Simulation summary

layered LiCrO2 (R-3m), F substituting for O, 1 in 14; DFT (r2SCAN) (remark: not the ground state); calculated largest Eg near the Fermi energy 1.676 eV; calculated energy gap between occupied and unoccupied states 0.365 eV
(1 0 0)-oriented orthorhombic Ru3Ir surface (Pmmn, No. 59), t_film = 6.4 Å; WC (remark: doubtful); density of states N(E) averaged over approximately EF ± 0.2 eV 1.330 states/eV per atom
trigonal Hg5ZnS3Se3 (P3m1, No. 156), Sb replacing S (site 3 of 3), 1 out of 9; DFT (r2SCAN); calculated energy gap between occupied and unoccupied states 0.000 eV
orthorhombic Zr2TiGeO8 (Cmmm, No. 65), S replacing O (next to 1 Ge and 2 Zr), 1 out of 32; hybrid DFT (HSE06); calculated largest Eg near the Fermi energy 2.392 eV; calculated energy gap between occupied and unoccupied states 2.392 eV